Calculated properties

Compound  System  Method  Remark  Result
hydroxylated m-ZrO$_2$($\bar{1}$11) at a bridging OH coverage of 4.5 nm⁻²  C atom (bonded to 2 H and 2 C) of intact adsorbed (3-aminopropyl)triethoxysilane, at a coverage of 0.75/nm²  r2SCAN ΔSCF on r2SCAN+rVV10 geometries  its lab check passed, but had no case like this; a bond of the surface opens  core-level C 1s binding energy (from the vacuum level of the adsorbate-free surface, calibrated to one measured line) 290.14 eV
AlN(0001) with 3/4 ML of F (1 ML = one per top-layer Al atom)  C atom (bonded to O, and to Al of the surface) of intact adsorbed CO, at a coverage of 1.00/nm²  HSE06 ΔSCF on r2SCAN+rVV10 geometries  its lab check passed, but had no case like this; the slab has an unscreened polarization field; the slab's own field lowers the top's lines by roughly 0.55 eV against the substrate's; a bond of the surface opens; less sure, as electrons probably drifted into a level that the hole pulls down  core-level C 1s binding energy (from the vacuum level of the adsorbate-free surface, calibrated to one measured line) 295.88 eV
(101)-oriented α-cristobalite SiO$_2$ with a single-silanol surface concentration of 4.9 × 10¹⁴ cm⁻²  C atom (in C8H17FeN2; bonded to H, N and 2 C; one of 2 alike) of the adsorbed product of the step O-H* + Fe(iPr-amd)2 → O-Fe(iPr-amd)* + HiPr-amd (iPr-amd = N,N'-diisopropylacetamidinato), at a coverage of 0.61/nm²  HSE06 ΔSCF on r2SCAN+rVV10 geometries  its lab check passed, but had no case like this; the product may have lower forms; less sure, as electrons probably drifted into a level that the hole pulls down  core-level C 1s binding energy (from the vacuum level of the adsorbate-free surface, calibrated to one measured line) 290.95 eV
hydroxylated hexagonal La2O3(0001), with 10.0 OH per nm²  C atom (in C12H29N3Ta; bonded to 3 H and C; one of 7 alike) of the adsorbed product of the step O-H* + Ta(NtBu)(NEt2)3 → O-Ta(NtBu)(NEt2)2* + HNEt2, coverage 0.83 per nm²  PBEsol ΔSCF on r2SCAN+rVV10 geometries  its lab check passed, but had no case like this; one of several forms of this termination; the surface is metastable, as it has a lower form; the product may have lower forms; a little less sure, as it converged slowly  core-level C 1s binding energy (from the vacuum level of the adsorbate-free surface, calibrated to one measured line) 288.30 eV
OH-terminated amorphous HfO$_2$ (6.7 OH nm⁻²)  C atom (in C2H6ClSi; bonded to 3 H and Si; one of 2 alike) of reacted SiMe2Cl2 (split into C2H6ClSi (on O) and Cl (on Hf)), at a coverage of 0.84/nm²  HSE06 ΔSCF on r2SCAN+rVV10 geometries  its lab check passed, but had no case like this; one small patch, and a learned potential made the glass; other products may be lower  core-level C 1s binding energy (from the vacuum level of the adsorbate-free surface, calibrated to one measured line) 288.87 eV
clean TiN(100) surface  C atom (in CH3Cl2Si; bonded to 3 H and Si) of reacted SiMeCl3 (split into CH3Cl2Si (on Ti) and Cl (on Ti)), at a coverage of 0.86/nm²  r2SCAN ΔSCF on r2SCAN+rVV10 geometries  its lab check passed, but had no case like this; other products may be lower; the hole is probably overscreened in this small cell; a charge-transfer final state, so the main line may lie higher  core-level C 1s binding energy (from the Fermi level, calibrated to one measured line) 284.61 eV
clean NiAl(110) surface  C atom (bonded to H, 2 C and Mg; one of 5 alike) of adsorbed MgCp2 (with a ligand detached from its metal), at a coverage of 1.08/nm²  PBEsol ΔSCF on r2SCAN+rVV10 geometries  its lab check passed, but had no case like this; partly dissociated, with a bond stretched by over 18%  core-level C 1s binding energy (from the Fermi level, calibrated to one measured line) 284.28 eV
hydrogen-passivated Ge(100)-2×1 surface with a single H on every dimer atom  C atom (in C6H18N3Zr; bonded to 3 H and N; one of 6 alike) of the adsorbed product of the step Ge-H* + Zr(NMe2)4 → Ge-Zr(NMe2)3* + HNMe2, at a coverage of 0.78/nm²  HSE06 ΔSCF on r2SCAN+rVV10 geometries  its lab check passed, but had no case like this; the product may have lower forms  core-level C 1s binding energy (from the vacuum level of the adsorbate-free surface, calibrated to one measured line) 290.94 eV